DFT results

formula; space group; case; theory; calculated direct gap Eg,dir [eV]
Cd2BeSe3; I-4m2; -; PBE0@PBE; 2.710
tetragonal SnSiO4; I-4; uniaxially strained by -1.2% along [001]; HSE06@PBE; 5.414